Computed values

Within r2SCAN, a single F-for-O substitution in an amorphous oxide with cation composition In:Ga:Zn = 10:1:1 (O site originally coordinated by four In atoms at 2.15, 2.15, 2.21 and 2.21 Å) (remark: a learned potential made the glass; not checked against measurements; one site in one model) is found to have a Fermi level, counted upwards from the conduction band minimum, at which the ion takes two electrons and parts into a neutral O vacancy and a distant ion (charge +1) of 0.99 eV.
the elementary step Si2H6* → SiH3SiH2* + H* on the Co/Si-terminated CoSi(100) surface precovered by 3.2 Me-amd nm⁻² (1.56 nm² cell, Me-amd: N,N'-dimethylacetamidinate) was studied in optB88-vdW//rev-vdW-DF2 (remark: not checked against measurements; it may split as it lands; the layer rearranges into a lower form than its reference; the layer has a lower arrangement that the search missed), where its reaction energy (each species adsorbed separately) equals 0.02 eV.
the Ir_Si defect 3.3 Å beneath the Ni/Si-terminated (010) surface of NiSi (b < a < c setting) was studied in r2SCAN+rVV10 on rescaled rev-vdW-DF2 geometries (remark: the same calculation in rev-vdW-DF2 missed its lab check on pure metals), where its substitution energy (Ir taken from solid Ir, Si returned to solid Si) equals 1.43 eV and its segregation energy (from the like site 5.0 Å deep, negative if this site is favored) equals -1.03 eV.
Within HSE06 on r2SCAN+rVV10 geometries, planar-constrained hexagonal h-AlN with 16.7% of the cations replaced by Ca and 16.7% by Ti (wz (0001) in-plane lattice, ε∥ = -1%, 1 SQS, Al32Ca8Ti8N48) (remark: not checked against measurements) is found to have an energy relative to the wurtzite film of 405.3 meV per formula unit.
A Ga atom (bonded to 4 O; 3.50 Å from the defect) at interstitial H (charge -1; as a hydroxyl; nearest metals Ga at 2.3 Å, In at 2.6 Å, In at 2.8 Å, Ga at 3.0 Å and In at 3.3 Å) in amorphous In-Ga oxide (In:Ga = 3:1) was studied in r2SCAN (remark: such values missed their lab check; a learned potential made the glass; the structure isn't a minimum in HSE06; it may ionize in a larger cell; metals trap two of the electrons, and in HSE06 such forms are almost never as stable as charge +1; includes a lasting rearrangement of the glass), where its quadrupole coupling C_Q of ⁷¹Ga equals -11.3 MHz and its field-gradient asymmetry η equals 0.39.
The reaction MgCl2(N2H4)* + N2H4(g) → MgCl2(N2H4)2* at a top Mg atom (originally bonded to 5 O) on clean MgO(100) (1.41 nm² surface cell) was studied in r2SCAN+rVV10 (remark: not checked against measurements; a state may be metastable), where its reaction energy of the ligand's uptake equals -1.21 eV.
an excess Au atom dissolved in fluorosilicate glass (SiOF) at 7% F (defect charge 0, energetically preferred site of each cell, arithmetic mean over cells) was studied in r2SCAN+rVV10 on r2SCAN geometries (remark: not checked against measurements; the glass is a bond-switching model), where its solution energy (against bulk Au) equals 3.12 eV and its solution energy (against a free Au atom) equals -0.70 eV.
A Zn atom (bonded to 4 O at 1.92 to 2.06 Å) in amorphous Ga-Zn oxide (Ga:Zn = 1:5) (defect-free, quenched sample 4) was studied in HSE06 on r2SCAN geometries (remark: such values missed their lab check; a learned potential made the glass), where its quadrupole coupling C_Q of ⁶⁷Zn equals -14.1 MHz.
Within r2SCAN+rVV10, a surface Hf atom (bonded to 5 O and F, and to F of the adsorbate; 3.4 Å below the adsorbate-free surface's top heavy atom) beside intact adsorbed CHF3 on amorphous HfO2 with a surface fluorine density of 6.7 nm⁻² (adsorbed at a surface density of 0.84 × 10¹⁴ per cm²) (remark: one small patch, and a learned potential made the glass; the surface is metastable, as it has a lower form) is found to have a shortest bond length Hf-O of 1.95 Å, a longest bond length Hf-O of 2.49 Å, a bond length Hf-F of 2.08 Å and a bond length Hf-F (to the adsorbate) of 2.52 Å.
the attack of aqueous HF2⁻ that breaks the Si–Si bond of the Si cluster model SiH3-SiH3 (1 M etchant, +6 explicit H2O, direct reaction, no adduct formed) was studied in PBE0-D3(BJ)/SMD//B3LYP-D4 (remark: this method missed its lab check), where its Gibbs energy of the reactant complex relative to the separated reactants (25 °C) equals 31.9 kJ/mol, its Gibbs energy of the transition state relative to the separated reactants (Si-F forms, Si-Si breaks and 2 H transfers, 25 °C) equals 104.0 kJ/mol and its Gibbs energy of the product complex relative to the separated reactants (25 °C) equals -46.4 kJ/mol.
a short-circuited Pt(111)/wurtzite Al0.67Sc0.33N(0001)/Pt(111) capacitor (8 cation planes thick, ordered alloy with zigzag chains of the rarer cation, fcc Pt strained to fit the film, abrupt single-domain model, with Ga in place of all the outermost cations at its top interface, polarized toward the top interface, planes counted from the interface that the polarization points away from) was studied in r2SCAN+rVV10 (remark: not checked against measurements), where its out-of-plane polar cation-anion offset in cation plane 7 equals 0.52 Å and its out-of-plane polar cation-anion offset in cation plane 8 equals 0.61 Å.
The complex formed by a substitutional nitrogen impurity at the oxygen site and a substitutional aluminum impurity at the germanium site in argutite (GeO2) (q = +1, S = 1/2, approximately C1 symmetry) was studied in DD-PBE0 on HSE06 geometries (remark: this charge is never the stable one), where its net spin on all the Al atoms equals 0.00 electrons, its net spin on all the Ge atoms equals 0.01 electrons, its net spin on all the N atoms equals 0.79 electrons and its net spin on all the O atoms equals 0.20 electrons.